crystal  case  method  remark  isotropic ²⁷Al hyperfine coupling a [MHz]  axial ²⁷Al hyperfine coupling b (A∥ = a + 2b) [MHz]
2H-aluminum nitride  W_Al center, charge 0, spin 3/2, about Cs symmetry, nucleus: Al with 4 N at 1.88 to 1.90 Å, 3.2 Å from the atom with the most spin  HSE06  the ground state is unsure; the isotropic part lacks core polarization  6.88  0.45
alpha-aluminum oxide  Ge_Al–Ca_Al, charge +1, spin 1/2, about C1 symmetry, nucleus: Al with 6 O at 1.80 to 2.01 Å, 1.99 Å from the atom with the most spin  PBEsol on HSE06 geometries  the isotropic part lacks core polarization  -12.3  0.64